First-principles data

* C18H16Cl2N4Pd (P-1, no. 2), at 1 gigapascals: PBEsol+DMFT maximum dynamically screened moment of a d shell in the paramagnetic state 0.030 Bohr magnetons, largest equal-time local magnetic moment of any d shell 0.823 Bohr magnetons
* Rh2SrSiGe (I4mm, no. 107): PBEsol+DMFT maximum dynamically screened moment of a d shell in the paramagnetic state 0.000 Bohr magnetons, largest equal-time local magnetic moment of any d shell 1.151 Bohr magnetons, ratio of the quasiparticle effective mass to the band mass 1.043
* TiTa2Sr3O9 (P-3m1, no. 164), under uniaxial strain of -1.6% in the [11-20] direction: PBEsol+DMFT maximum dynamically screened moment of a d shell in the paramagnetic state 0.256 Bohr magnetons, largest equal-time local magnetic moment of any d shell 1.344 Bohr magnetons, ratio of the quasiparticle effective mass to the band mass 1.221
* TiAgScSe4 (Imma, no. 74): PBEsol+DMFT maximum dynamically screened moment of a d shell in the paramagnetic state 0.060 Bohr magnetons, largest equal-time local magnetic moment of any d shell 1.445 Bohr magnetons
* MnBaAs (P4/nmm, no. 129): PBEsol+DMFT maximum dynamically screened moment of a d shell in the paramagnetic state 2.554 Bohr magnetons, largest equal-time local magnetic moment of any d shell 2.987 Bohr magnetons
* AlV3 (Pm-3n, no. 223): PBEsol+DMFT maximum dynamically screened moment of a d shell in the paramagnetic state 0.479 Bohr magnetons, largest equal-time local magnetic moment of any d shell 1.947 Bohr magnetons, ratio of the quasiparticle effective mass to the band mass 1.420
* Zn7V (Fm-3m, no. 225): PBEsol+DMFT maximum dynamically screened moment of a d shell in the paramagnetic state 1.272 Bohr magnetons, largest equal-time local magnetic moment of any d shell 2.374 Bohr magnetons, ratio of the quasiparticle effective mass to the band mass 2.061
* MnIr5Nb2 (Amm2, no. 38): PBEsol+DMFT maximum dynamically screened moment of a d shell in the paramagnetic state 2.713 Bohr magnetons, largest equal-time local magnetic moment of any d shell 3.111 Bohr magnetons
* PdIr3 (Pmmn, no. 59): PBEsol+DMFT maximum dynamically screened moment of a d shell in the paramagnetic state 0.064 Bohr magnetons, largest equal-time local magnetic moment of any d shell 0.849 Bohr magnetons, ratio of the quasiparticle effective mass to the band mass 1.022
* MnCo3Pt2Ni2 (P-4m2), at 16 GPa: PBEsol+DMFT maximum dynamically screened moment of a d shell in the paramagnetic state 3.399 Bohr magnetons, largest equal-time local magnetic moment of any d shell 3.602 Bohr magnetons
* Fe2SrBaO6 (P4/mmm, no. 123): PBEsol+DMFT maximum dynamically screened moment of a d shell in the paramagnetic state 3.762 Bohr magnetons, largest equal-time local magnetic moment of any d shell 3.923 Bohr magnetons
* In2Mo2C (P6_3/mmc, no. 194), biaxially strained by -1% in the (0001) plane: PBEsol+DMFT maximum dynamically screened moment of a d shell in the paramagnetic state 0.103 Bohr magnetons, largest equal-time local magnetic moment of any d shell 1.750 Bohr magnetons, ratio of the quasiparticle effective mass to the band mass 1.103
* Rh2MnSi (Fm-3m, no. 225): PBEsol+DMFT maximum dynamically screened moment of a d shell in the paramagnetic state 3.855 Bohr magnetons, largest equal-time local magnetic moment of any d shell 3.965 Bohr magnetons
* NiGeOS (P4/nmm, no. 129): PBEsol+DMFT maximum dynamically screened moment of a d shell in the paramagnetic state 0.267 Bohr magnetons, largest equal-time local magnetic moment of any d shell 1.116 Bohr magnetons, ratio of the quasiparticle effective mass to the band mass 1.635
* FeCo2Si (P4_2/mmc, no. 131): PBEsol+DMFT maximum dynamically screened moment of a d shell in the paramagnetic state 2.527 Bohr magnetons, largest equal-time local magnetic moment of any d shell 2.741 Bohr magnetons
* Sn4Fe5Si (P4/mmm, no. 123): PBEsol+DMFT maximum dynamically screened moment of a d shell in the paramagnetic state 0.476 Bohr magnetons, largest equal-time local magnetic moment of any d shell 1.738 Bohr magnetons, ratio of the quasiparticle effective mass to the band mass 1.797
* RuPdP (F-43m): PBEsol+DMFT maximum dynamically screened moment of a d shell in the paramagnetic state 0.067 Bohr magnetons, largest equal-time local magnetic moment of any d shell 1.477 Bohr magnetons, ratio of the quasiparticle effective mass to the band mass 1.134
* V2Zr2B3 (C2/m, no. 12), biaxially strained by -1% in the (010) plane: PBEsol+DMFT maximum dynamically screened moment of a d shell in the paramagnetic state 0.235 Bohr magnetons, largest equal-time local magnetic moment of any d shell 1.767 Bohr magnetons, ratio of the quasiparticle effective mass to the band mass 1.169
* bcc V, +2.25% strain along [111], no Poisson relaxation: PBEsol+DMFT maximum dynamically screened moment of a d shell in the paramagnetic state 0.347 Bohr magnetons, largest equal-time local magnetic moment of any d shell 1.944 Bohr magnetons, ratio of the quasiparticle effective mass to the band mass 1.372
* TaRu2Al5 (I4/mmm): PBEsol+DMFT maximum dynamically screened moment of a d shell in the paramagnetic state 0.080 Bohr magnetons, largest equal-time local magnetic moment of any d shell 1.360 Bohr magnetons, ratio of the quasiparticle effective mass to the band mass 1.066
* NbHf2S3Te3 (P3m1, no. 156): PBEsol+DMFT maximum dynamically screened moment of a d shell in the paramagnetic state 0.320 Bohr magnetons, largest equal-time local magnetic moment of any d shell 1.755 Bohr magnetons, ratio of the quasiparticle effective mass to the band mass 1.153
* MoTa2W6Nb3 (Immm, no. 71), at 4.5 gigapascals: PBEsol+DMFT maximum dynamically screened moment of a d shell in the paramagnetic state 0.052 Bohr magnetons, largest equal-time local magnetic moment of any d shell 1.729 Bohr magnetons, ratio of the quasiparticle effective mass to the band mass 1.028
* TiWTe4 (Cm, no. 8): PBEsol+DMFT maximum dynamically screened moment of a d shell in the paramagnetic state 0.185 Bohr magnetons, largest equal-time local magnetic moment of any d shell 1.622 Bohr magnetons, ratio of the quasiparticle effective mass to the band mass 1.069
* SbNiF6 (R-3, no. 148), at 6 gigapascals: PBEsol+DMFT maximum dynamically screened moment of a d shell in the paramagnetic state 1.900 Bohr magnetons, largest equal-time local magnetic moment of any d shell 1.931 Bohr magnetons